Simulation summary

* monoclinic tricobalt tetraselenide: r²SCAN+rVV10 transport spin polarisation P_t (negative for minority spin) 0.00 %, r.m.s. velocity on the Fermi surface 2.09 10⁵ m/s, smallest principal plasma frequency 0.70 eV, product of bulk resistivity and electron mean free path 165.0 10⁻¹⁶ Ω m², minimum ρλ over the transport axes 133.5 10⁻¹⁶ Ω m², product of bulk resistivity and mean free path along the least favourable axis 217.0 10⁻¹⁶ Ω m²
* Zr4O7F (space group P-43m): r2SCAN transport spin polarisation P_t (negative for minority spin) 92 %, smallest principal plasma frequency 1.68 eV, largest principal plasma frequency 1.68 eV, product of bulk resistivity and electron mean free path 24.3 10⁻¹⁶ Ω m², minimum ρλ over the transport axes 24.3 10⁻¹⁶ Ω m², product of bulk resistivity and mean free path along the least favourable axis 24.3 10⁻¹⁶ Ω m²
* Pt3Al4Si4 (space group Ibam): r2SCAN transport spin polarisation P_t (negative for minority spin) 0.00 %, smallest principal plasma frequency 2.04 eV, largest principal plasma frequency 3.96 eV, product of bulk resistivity and electron mean free path 30.0 10⁻¹⁶ Ω m², minimum ρλ over the transport axes 20.7 10⁻¹⁶ Ω m², product of bulk resistivity and mean free path along the least favourable axis 58.1 10⁻¹⁶ Ω m²
* Ba2ZnTaO6 (space group Fm-3m): r²SCAN+rVV10 transport spin polarisation P_t (negative for minority spin) -98 %, r.m.s. velocity on the Fermi surface 2.40 10⁵ m/s, smallest principal plasma frequency 2.35 eV, product of bulk resistivity and electron mean free path 25.6 10⁻¹⁶ Ω m², minimum ρλ over the transport axes 25.6 10⁻¹⁶ Ω m², product of bulk resistivity and mean free path along the least favourable axis 25.6 10⁻¹⁶ Ω m²
* SrNiH3 (space group Pm-3m): r2SCAN transport spin polarisation P_t (negative for minority spin) 0.00 %, smallest principal plasma frequency 4.92 eV, largest principal plasma frequency 4.92 eV, product of bulk resistivity and electron mean free path 14.3 10⁻¹⁶ Ω m², minimum ρλ over the transport axes 14.3 10⁻¹⁶ Ω m², product of bulk resistivity and mean free path along the least favourable axis 14.3 10⁻¹⁶ Ω m²
* Ti6Ni16Ge7 (space group Fm-3m): r2SCAN transport spin polarisation P_t (negative for minority spin) 0.00 %, smallest principal plasma frequency 1.96 eV, largest principal plasma frequency 1.96 eV, product of bulk resistivity and electron mean free path 24.9 10⁻¹⁶ Ω m², minimum ρλ over the transport axes 24.9 10⁻¹⁶ Ω m², product of bulk resistivity and mean free path along the least favourable axis 24.9 10⁻¹⁶ Ω m²
* Rb6BaBi7O21 (space group R-3): r2SCAN transport spin polarisation P_t (negative for minority spin) 0.00 %, smallest principal plasma frequency 1.79 eV, largest principal plasma frequency 2.12 eV, product of bulk resistivity and electron mean free path 79.7 10⁻¹⁶ Ω m², minimum ρλ over the transport axes 69.5 10⁻¹⁶ Ω m², product of bulk resistivity and mean free path along the least favourable axis 86.0 10⁻¹⁶ Ω m²
* Ho2Al (space group Pnma): r2SCAN transport spin polarisation P_t (negative for minority spin) 0.00 %, smallest principal plasma frequency 2.20 eV, largest principal plasma frequency 2.81 eV, product of bulk resistivity and electron mean free path 23.8 10⁻¹⁶ Ω m², minimum ρλ over the transport axes 20.3 10⁻¹⁶ Ω m², product of bulk resistivity and mean free path along the least favourable axis 30.9 10⁻¹⁶ Ω m²
* Hf4CN3 (space group P4/mmm): r2SCAN transport spin polarisation P_t (negative for minority spin) 0.00 %, smallest principal plasma frequency 6.57 eV, largest principal plasma frequency 7.59 eV, product of bulk resistivity and electron mean free path 9.2 10⁻¹⁶ Ω m², minimum ρλ over the transport axes 8.6 10⁻¹⁶ Ω m², product of bulk resistivity and mean free path along the least favourable axis 10.8 10⁻¹⁶ Ω m²
* Sc3AsSe (space group P2_1/m): r2SCAN transport spin polarisation P_t (negative for minority spin) 0.00 %, smallest principal plasma frequency 1.80 eV, largest principal plasma frequency 2.45 eV, product of bulk resistivity and electron mean free path 30.5 10⁻¹⁶ Ω m², minimum ρλ over the transport axes 23.7 10⁻¹⁶ Ω m², product of bulk resistivity and mean free path along the least favourable axis 42.8 10⁻¹⁶ Ω m²
* MgAg2Sn (space group Fm-3m): r2SCAN transport spin polarisation P_t (negative for minority spin) 0.00 %, smallest principal plasma frequency 5.63 eV, largest principal plasma frequency 5.63 eV, product of bulk resistivity and electron mean free path 15.1 10⁻¹⁶ Ω m², minimum ρλ over the transport axes 15.1 10⁻¹⁶ Ω m², product of bulk resistivity and mean free path along the least favourable axis 15.1 10⁻¹⁶ Ω m²
* In4Sn2Bi (space group I4/mmm): r2SCAN transport spin polarisation P_t (negative for minority spin) 0.00 %, smallest principal plasma frequency 6.29 eV, largest principal plasma frequency 7.97 eV, product of bulk resistivity and electron mean free path 10.6 10⁻¹⁶ Ω m², minimum ρλ over the transport axes 9.3 10⁻¹⁶ Ω m², product of bulk resistivity and mean free path along the least favourable axis 15.0 10⁻¹⁶ Ω m²
* Ca4N2F (space group P4/mmm): r2SCAN transport spin polarisation P_t (negative for minority spin) -93 %, smallest principal plasma frequency 0.51 eV, largest principal plasma frequency 0.75 eV, product of bulk resistivity and electron mean free path 207.3 10⁻¹⁶ Ω m², minimum ρλ over the transport axes 172.7 10⁻¹⁶ Ω m², product of bulk resistivity and mean free path along the least favourable axis 346.2 10⁻¹⁶ Ω m²
* Re2BeB2 (space group P4/mbm): r2SCAN transport spin polarisation P_t (negative for minority spin) 0.00 %, smallest principal plasma frequency 2.75 eV, largest principal plasma frequency 4.07 eV, product of bulk resistivity and electron mean free path 26.2 10⁻¹⁶ Ω m², minimum ρλ over the transport axes 17.1 10⁻¹⁶ Ω m², product of bulk resistivity and mean free path along the least favourable axis 35.6 10⁻¹⁶ Ω m²
* Pt2Au4Zn (space group I4/mmm): r2SCAN transport spin polarisation P_t (negative for minority spin) 0.00 %, smallest principal plasma frequency 7.50 eV, largest principal plasma frequency 7.86 eV, product of bulk resistivity and electron mean free path 9.6 10⁻¹⁶ Ω m², minimum ρλ over the transport axes 9.3 10⁻¹⁶ Ω m², product of bulk resistivity and mean free path along the least favourable axis 10.0 10⁻¹⁶ Ω m²
* IrAl4 (space group C2/m): r2SCAN transport spin polarisation P_t (negative for minority spin) 0.00 %, smallest principal plasma frequency 2.92 eV, largest principal plasma frequency 6.10 eV, product of bulk resistivity and electron mean free path 20.5 10⁻¹⁶ Ω m², minimum ρλ over the transport axes 11.7 10⁻¹⁶ Ω m², product of bulk resistivity and mean free path along the least favourable axis 40.5 10⁻¹⁶ Ω m²